First-principles data

| formula | space group | case | functional | ionization energy [eV] |
|---|---|---|---|---|
| LaCrS3(001) surface | Pnma | 19.4 Å film | GAM | 4.64 |